First-principles data

[GGA-PBEsol] HfMnO4 in #13, N replacing O (next to 2 Hf and 1 Mn), on 1 of 16 sublattice sites (remark: not the ground state): total spin moment ms of the cell = 11 μ_B, max. atomic spin moment ms = 2.435 μ_B